Calculated properties

dicalcium germanate (Ca2GeO4) (Ama2) by r2SCAN meta-GGA (remark: doubtful: the result may have an error that comes from the set-up or the analysis) -> mean distance from the Ca site to its first shell of neighbours 2.434 Å
Ca3RuO6 (C2/m) by r2SCAN meta-GGA -> mean distance from the Ca site to its first shell of neighbours 2.342 Å